First-principles data

Formula	Space group	System	Theory	Remark	Result	experiment
In₂Mg	I4/mmm	uniaxial strain ε = +4.5% along [110]	MACE-MPA-0 (machine-learned potential)	-	energy relative to the unstrained cell 3.032 meV/atom; uniaxial stress, positive in tension 0.833 GPa	-
CaZn	Cmcm	-	DFT (LDA)	doubtful	mean Fermi velocity 4.431 10⁵ m/s	-
Pb₄Se₇TeZn₄	P3m1	-	DFT-r2SCAN	-	volume 30.3 Å³/atom	-
Co₆IrPt	P6̄m2	-	MACE-MPA-0 (machine-learned potential)	-	lowest optical phonon at the zone centre (negative if imaginary) 86.95 cm⁻¹	-
Sc2TeS	P4/mmm	-	HSE12	-	theoretical band gap 0.00 eV	-
CoCu₅Pd₃	Imm2	at 10 GPa	PBEsol+DMFT	-	largest lasting moment of a d shell in the paramagnet 1.702 μB; largest instantaneous moment of a d shell 1.872 μB	-
Co₃Pt	I4/mmm	ε = -4.5% along [001], all other strain components zero	AM05	-	density of states within about 0.2 eV of the Fermi level 1.052 states/eV per atom; spin polarisation near the Fermi level -64.90 %; largest spin moment on one atom 1.792 μB	-
NiRu₃	Pmm2	-1.5% (001) biaxial strain	CHGNet 0.3.0 (machine-learned potential)	-	energy relative to the unstrained cell 4.580 meV/atom; mean in-plane stress, positive in tension -3.964 GPa	-
Sc6Ru4FeCo	P4/mmm	+3% uniaxial strain along [100]	DFT-r2SCAN	doubtful	energy relative to the unstrained cell 8.254 meV/atom; uniaxial stress, positive in tension 3.514 GPa	-
CaF2-type FeSi₂	-	-	DFT-PBEsol	-	density of states within about 0.2 eV of the Fermi level 0.873 states/eV per atom; mean Fermi velocity 4.090 10⁵ m/s	-
TiNb2Si2C5	P3m1	-	PET-OMat-S (machine-learned potential)	-	formation energy 0.04 eV/atom	-
CCl₆In₄O	R3m	at 1 GPa	r2SCAN+D3(BJ)-ATM	-	volume 26.7 Å³/atom	-
RhTa	Cmmm	-	DFT-PBEsol	-	volume 15.5 Å³/atom	-
Al₄As₃Ga₂N₃	Cm	-	DFT-r2SCAN	-	density 4.446 g/cm³; mean distance to the nearest neighbour 2.063 Å; lattice constant a 18.63 Å; lattice constant b 3.536 Å; lattice constant c 6.164 Å; β of the conventional cell 108.9 °	-
Ag₂Ga₂Y	I4/mmm	at 2.5 GPa	DFT-PBEsol	-	volume 18.6 Å³/atom	-
HfS₃Se₃Sn₂	R3	-	TASK	-	theoretical band gap 1.12 eV	-
Mg2Zn2CdSe4Te	Cm	Cm order with 47% unlike pairs	DFT-PBEsol	-	theoretical band gap 0.54 eV	-
Pb5STe4	R-3m	-	DFT-PBEsol	-	hole mass (harmonic mean over directions) 0.109 m_e; median energy of the optical transitions 2.043 eV	-
CaOSZn	P6₃mc	-	PBEsol+D3(BJ)	-	bulk modulus 88 GPa	-
In₂MgSe₄	P4̄2m	-	DFT-HSE06	-	formation energy -0.88 eV/atom	-
BeCd₃S₃Te	Amm2	-	DFT-r2SCAN	-	theoretical smallest direct gap 1.507 eV	-
AlCo₂Mn	Fm3̄m	+1.5% (001) biaxial strain	PBEsol+SOC	-	magnetic moment 1.00 μB/atom	unstrained AlCo2Mn (L2_1 Heusler, Fm-3m): saturation moment per atom 1.01 μB
S₂Se₄Sn₃Te₂W	Pm	keeping the Mo₃WTe₂S₂Se₄ lattice	r2SCAN+rVV10	-	mean distance to the nearest neighbour 2.576 Å; mean distance from the Sn site to its 6 nearest neighbours 2.761 Å	-
Co₃FeNi₂	Cmmm	-	SevenNet-0 (machine-learned potential)	-	lowest optical phonon at the zone centre (negative if imaginary) 137.0 cm⁻¹	-
C₈Si₄TaTi₃	R3m	at 6 GPa	DFT-HSE06	-	theoretical band gap 0.00 eV	-
AgCu₄Nb	F4̄3m	-	PET-OMat-S (machine-learned potential)	-	formation energy 0.10 eV/atom	-
Cu₆GaSb	Pmm2	at 15 GPa	DFT-PBEsol	-	volume 12.0 Å³/atom	-
CdClO₂Sb	C2/m	-	DFT-HSE06	-	mean distance from the O site to its first shell of neighbours 2.366 Å	-
As₂Mg₂Sc	P3̄m1	-1% (101̄0) biaxial strain	HSE06+D3(BJ)	-	density of states within about 0.2 eV of the Fermi level 0.350 states/eV per atom; energy relative to the unstrained cell 1.330 meV/atom; mean in-plane stress, positive in tension -1.159 GPa	-
CdP₂Pb	P4̄m2	-	DFT-PBEsol	-	bulk modulus 57 GPa	-
wurtzite CdTe	P6₃mc	-	DFT (LDA)	-	hole mass (harmonic mean over directions) 0.167 m_e	CdTe (F-43m): hole mass 0.72 m_e
CoCuIrTi	F4̄3m	-	DFT-PBEsol	-	lowest optical phonon at the zone centre (negative if imaginary) 155.2 cm⁻¹	-